Calculated properties

crystal  symmetry  case  theory  result
Fe3CoB2  Fmm2  -1.6% biaxial strain in the (010) plane  PET-OMat-S (machine-learned potential)  energy relative to the unstrained structure 6.415 meV per atom; mean in-plane normal stress in the tension-positive convention -7.251 GPa
GeSi2  C2/m  +3.6% uniaxial strain along [100]  TPSS  energy relative to the unstrained structure 13.39 meV per atom; uniaxial tensile stress (negative in compression) 5.543 GPa
SnGe3  P3m1  -1.2% uniaxial strain along [0001]  LDA  energy relative to the unstrained structure 1.479 meV per atom; uniaxial tensile stress (negative in compression) -1.432 GPa
TaMo  Cmmm  +2.25% biaxial strain in the (100) plane, other dimensions held  EAM (force field)  energy relative to the unstrained structure 25.83 meV per atom; mean in-plane normal stress in the tension-positive convention 10.43 GPa
wurtzite InAs  P63mc  +0.5% biaxial strain in the (0001) plane  PBEsol  energy relative to the unstrained structure 0.365 meV per atom; mean in-plane normal stress in the tension-positive convention 0.589 GPa
NiCu3  R-3m  +1% biaxial strain in the (0001) plane  MEAM (force field)  energy relative to the unstrained structure 2.116 meV per atom; mean in-plane normal stress in the tension-positive convention 2.844 GPa
Na6S5O  P31m  +1.2% biaxial strain in the (0001) plane  PET-OMAD-S (machine-learned potential)  energy relative to the unstrained structure 1.147 meV per atom; mean in-plane normal stress in the tension-positive convention 0.741 GPa
orthorhombic perovskite SrZrO3  Pnma  +1.5% uniaxial strain along [010], other dimensions held  PET-OMat-S+D3(BJ) (machine-learned potential)  energy relative to the unstrained structure 2.613 meV per atom; uniaxial tensile stress (negative in compression) 3.941 GPa